| compound | space group | system | method | remark | result |
|---|---|---|---|---|---|
| CaScTaIr2 | - | (100) surface slab, t ≈ 9 Å, outermost Ir atoms replaced with Ru | hybrid DFT (HSE06) | - | calculated E_gap 0.00 eV |
| Mg3Cd3S4Te2 | P3m1, No. 156 | Sb replacing Te (next to 3 Cd and 1 Mg), 1-in-8 replacement | B3LYP | doubtful | net spin magnetic moment per cell 0.000 μ_B; largest local spin magnetic moment μ_spin 0.000 μ_B |